Computed values

SiH2Cl on the Si-terminated RhSi(011) surface (MnP type, axes b < a < c) with a precoverage of 20.2 Rh per nm², periodic surface cell of 1.58 square nanometres by rev-vdW-DF2 (remark: a bond is so stretched that an adsorbate may be little more than its pieces; an adsorbed state may be short-lived) -> shortest Si–Rh bond length between adsorbate and surface 2.30 Å, shortest H–Rh bond length between adsorbate and surface 1.62 Å, Si-H bond length of the adsorbed species 1.80 Å, Si-Cl bond length of the adsorbed species 2.07 Å